Simulation summary

Sr$_6$Co$_5$O$_{15}$ (space group C2)
functional: r²SCAN+U
√⟨u_a²⟩ of O at 298 K: 0.084 Å
root-mean-square displacement of oxygen atoms along b at 298 K: 0.089 Å
rms vibrational amplitude of oxygen in the c direction at 298 K: 0.086 Å

Sr$_3$VN$_3$ (space group Cmcm)
functional: r2SCAN meta-GGA
√⟨u_a²⟩ of N at 298 K: 0.094 Å
root-mean-square displacement of nitrogen atoms along b at 298 K: 0.093 Å
rms vibrational amplitude of nitrogen in the c direction at 298 K: 0.104 Å

wurtzite-derived Mg$_2$SbN$_3$
functional: r2SCAN meta-GGA
√⟨u_a²⟩ of Mg at 298 K: 0.073 Å
root-mean-square displacement of magnesium atoms along b at 298 K: 0.073 Å
rms vibrational amplitude of magnesium in the c direction at 298 K: 0.080 Å
√⟨u_a²⟩ of Sb at 298 K: 0.060 Å
root-mean-square displacement of antimony atoms along b at 298 K: 0.061 Å
rms vibrational amplitude of antimony in the c direction at 298 K: 0.061 Å

BaCaAl4O8 (space group Imm2)
functional: r2SCAN meta-GGA
√⟨u_a²⟩ of Ba at 298 K: 0.082 Å
root-mean-square displacement of barium atoms along b at 298 K: 0.083 Å
rms vibrational amplitude of barium in the c direction at 298 K: 0.108 Å
√⟨u_a²⟩ of Ca at 298 K: 0.089 Å
root-mean-square displacement of calcium atoms along b at 298 K: 0.083 Å
rms vibrational amplitude of calcium in the c direction at 298 K: 0.081 Å

LaFeSi$_2$ (space group Cmcm)
functional: r2SCAN meta-GGA
√⟨u_a²⟩ of Si at 298 K: 0.084 Å
root-mean-square displacement of silicon atoms along b at 298 K: 0.084 Å
rms vibrational amplitude of silicon in the c direction at 298 K: 0.073 Å

Ca2AlNbO6 (space group P21/c)
functional: r2SCAN meta-GGA
√⟨u_a²⟩ of Ca at 298 K: 0.080 Å
root-mean-square displacement of calcium atoms along b at 298 K: 0.083 Å
rms vibrational amplitude of calcium in the c direction at 298 K: 0.080 Å
√⟨u_a²⟩ of Al at 298 K: 0.059 Å
root-mean-square displacement of aluminum atoms along b at 298 K: 0.058 Å
rms vibrational amplitude of aluminum in the c direction at 298 K: 0.057 Å

KLa$_2$NbO$_6$ (space group C2/m)
functional: r2SCAN meta-GGA
√⟨u_a²⟩ of Nb at 298 K: 0.066 Å
root-mean-square displacement of niobium atoms along b at 298 K: 0.066 Å
rms vibrational amplitude of niobium in the c direction at 298 K: 0.064 Å
√⟨u_a²⟩ of O at 298 K: 0.088 Å
root-mean-square displacement of oxygen atoms along b at 298 K: 0.090 Å
rms vibrational amplitude of oxygen in the c direction at 298 K: 0.095 Å

CaCrF$_4$ (space group I4/mcm)
functional: r²SCAN+U
rms vibrational amplitude of calcium in the c direction at 298 K: 0.084 Å
rms vibrational amplitude of calcium in a direction perpendicular to c at 298 K: 0.082 Å
rms vibrational amplitude of chromium in the c direction at 298 K: 0.076 Å
rms vibrational amplitude of chromium in a direction perpendicular to c at 298 K: 0.093 Å
rms vibrational amplitude of fluorine in the c direction at 298 K: 0.109 Å
rms vibrational amplitude of fluorine in a direction perpendicular to c at 298 K: 0.106 Å

EuOs$_2$P$_2$ (space group I4/mmm)
functional: r2SCAN meta-GGA
rms vibrational amplitude of europium in the c direction at 298 K: 0.082 Å
rms vibrational amplitude of europium in a direction perpendicular to c at 298 K: 0.104 Å
rms vibrational amplitude of osmium in the c direction at 298 K: 0.112 Å
rms vibrational amplitude of osmium in a direction perpendicular to c at 298 K: 0.054 Å
rms vibrational amplitude of phosphorus in the c direction at 298 K: 0.091 Å
rms vibrational amplitude of phosphorus in a direction perpendicular to c at 298 K: 0.075 Å

post-perovskite CaIrO$_3$
functional: r2SCAN meta-GGA
√⟨u_a²⟩ of Ca at 298 K: 0.068 Å
root-mean-square displacement of calcium atoms along b at 298 K: 0.075 Å
rms vibrational amplitude of calcium in the c direction at 298 K: 0.083 Å
√⟨u_a²⟩ of Ir at 298 K: 0.047 Å
root-mean-square displacement of iridium atoms along b at 298 K: 0.054 Å
rms vibrational amplitude of iridium in the c direction at 298 K: 0.051 Å

Fe2Ge3O8 (space group C2/m)
functional: r²SCAN+U
√⟨u_a²⟩ of Fe at 298 K: 0.069 Å
root-mean-square displacement of iron atoms along b at 298 K: 0.071 Å
rms vibrational amplitude of iron in the c direction at 298 K: 0.081 Å
√⟨u_a²⟩ of Ge at 298 K: 0.069 Å
root-mean-square displacement of germanium atoms along b at 298 K: 0.057 Å
rms vibrational amplitude of germanium in the c direction at 298 K: 0.055 Å

Li$_2$BeSiTe$_4$ (space group I-4)
functional: r²SCAN+rVV10
rms vibrational amplitude of tellurium in the c direction at 298 K: 0.127 Å
rms vibrational amplitude of tellurium in a direction perpendicular to c at 298 K: 0.118 Å

melilite-type Sr$_2$MnGe$_2$O$_7$
functional: r²SCAN+U
rms vibrational amplitude of oxygen in the c direction at 298 K: 0.099 Å
rms vibrational amplitude of oxygen in a direction perpendicular to c at 298 K: 0.136 Å

V$_3$AlC (space group Cmcm)
functional: r2SCAN meta-GGA
√⟨u_a²⟩ of C at 298 K: 0.060 Å
root-mean-square displacement of carbon atoms along b at 298 K: 0.067 Å
rms vibrational amplitude of carbon in the c direction at 298 K: 0.068 Å

Sr2Cu2ZnO2S2 (space group I4/mmm)
functional: r2SCAN meta-GGA
rms vibrational amplitude of oxygen in the c direction at 298 K: 0.112 Å
rms vibrational amplitude of oxygen in a direction perpendicular to c at 298 K: 0.079 Å
rms vibrational amplitude of sulfur in the c direction at 298 K: 0.102 Å
rms vibrational amplitude of sulfur in a direction perpendicular to c at 298 K: 0.092 Å

ordered Ag$_2$Te$_{0.5}$S$_{2.5}$ (space group I4/m)
functional: r2SCAN meta-GGA
rms vibrational amplitude of silver in the c direction at 298 K: 0.118 Å
rms vibrational amplitude of silver in a direction perpendicular to c at 298 K: 0.123 Å
rms vibrational amplitude of tellurium in the c direction at 298 K: 0.079 Å
rms vibrational amplitude of tellurium in a direction perpendicular to c at 298 K: 0.104 Å
rms vibrational amplitude of sulfur in the c direction at 298 K: 0.137 Å
rms vibrational amplitude of sulfur in a direction perpendicular to c at 298 K: 0.134 Å

In$_2$(N$_2$H$_6$)F$_8$·2H$_2$O (space group P-1)
functional: r²SCAN+rVV10
√⟨u_a²⟩ of In at 298 K: 0.096 Å
root-mean-square displacement of indium atoms along b at 298 K: 0.102 Å
rms vibrational amplitude of indium in the c direction at 298 K: 0.085 Å
√⟨u_a²⟩ of O at 298 K: 0.110 Å
root-mean-square displacement of oxygen atoms along b at 298 K: 0.135 Å
rms vibrational amplitude of oxygen in the c direction at 298 K: 0.141 Å

RbCuCl$_3$ (space group C2/c)
functional: r²SCAN+rVV10
√⟨u_a²⟩ of Rb at 298 K: 0.165 Å
root-mean-square displacement of rubidium atoms along b at 298 K: 0.162 Å
rms vibrational amplitude of rubidium in the c direction at 298 K: 0.209 Å
√⟨u_a²⟩ of Cu at 298 K: 0.139 Å
root-mean-square displacement of copper atoms along b at 298 K: 0.142 Å
rms vibrational amplitude of copper in the c direction at 298 K: 0.143 Å

AgMgRuF$_6$ (space group P-31c)
functional: r2SCAN meta-GGA
rms vibrational amplitude of fluorine in the c direction at 298 K: 0.153 Å
rms vibrational amplitude of fluorine in a direction perpendicular to c at 298 K: 0.130 Å

Cs$_2$Li$_2$GeO$_4$ (space group P-1)
functional: r2SCAN meta-GGA
√⟨u_a²⟩ of Cs at 298 K: 0.133 Å
root-mean-square displacement of cesium atoms along b at 298 K: 0.133 Å
rms vibrational amplitude of cesium in the c direction at 298 K: 0.147 Å
√⟨u_a²⟩ of Li at 298 K: 0.115 Å
root-mean-square displacement of lithium atoms along b at 298 K: 0.113 Å
rms vibrational amplitude of lithium in the c direction at 298 K: 0.129 Å

ordered GaSe$_{0.5}$S$_{0.5}$ (space group P-3m1)
functional: r²SCAN+rVV10
rms vibrational amplitude of gallium in the c direction at 298 K: 0.115 Å
rms vibrational amplitude of gallium in a direction perpendicular to c at 298 K: 0.106 Å
rms vibrational amplitude of selenium in the c direction at 298 K: 0.122 Å
rms vibrational amplitude of selenium in a direction perpendicular to c at 298 K: 0.100 Å
rms vibrational amplitude of sulfur in the c direction at 298 K: 0.123 Å
rms vibrational amplitude of sulfur in a direction perpendicular to c at 298 K: 0.097 Å

C6H10CdCl4N2 (space group P21/c)
functional: r²SCAN+rVV10
√⟨u_a²⟩ of Cl at 298 K: 0.158 Å
root-mean-square displacement of chlorine atoms along b at 298 K: 0.171 Å
rms vibrational amplitude of chlorine in the c direction at 298 K: 0.168 Å

K$_2$PdF$_6$ (space group P-3m1)
functional: r2SCAN meta-GGA
rms vibrational amplitude of potassium in the c direction at 298 K: 0.147 Å
rms vibrational amplitude of potassium in a direction perpendicular to c at 298 K: 0.133 Å
rms vibrational amplitude of palladium in the c direction at 298 K: 0.116 Å
rms vibrational amplitude of palladium in a direction perpendicular to c at 298 K: 0.096 Å
rms vibrational amplitude of fluorine in the c direction at 298 K: 0.151 Å
rms vibrational amplitude of fluorine in a direction perpendicular to c at 298 K: 0.138 Å

Sr$_4$CoMn$_2$O$_9$ (space group P1)
functional: r²SCAN+U
√⟨u_a²⟩ of Mn at 298 K: 0.055 Å
root-mean-square displacement of manganese atoms along b at 298 K: 0.063 Å
rms vibrational amplitude of manganese in the c direction at 298 K: 0.063 Å
√⟨u_a²⟩ of O at 298 K: 0.083 Å
root-mean-square displacement of oxygen atoms along b at 298 K: 0.091 Å
rms vibrational amplitude of oxygen in the c direction at 298 K: 0.092 Å